Calculated properties

Task: estimate the HSEsol result for a thin (110)-oriented layer of GdPtSi (≈7-Å-thick layer).
Answer: electronic DOS in a window of about ±0.2 eV centered on the Fermi energy 0.424 states/eV per atom, near-EF spin polarization 13.60 % and maximum local spin moment 7.150 μ_B

Q: What does PBEsol give for a thin (100)-oriented layer of Ru2Co3 (film thickness ~11 Å, {211}-oriented with respect to the parent cubic axes, Fe in place of the outermost Ru) (remark: doubtful)?
A: The electronic DOS in a window of about ±0.2 eV centered on the Fermi energy is 1.307 states/eV per atom, the near-EF spin polarization is -16.00 % and the maximum local spin moment is 2.876 μ_B.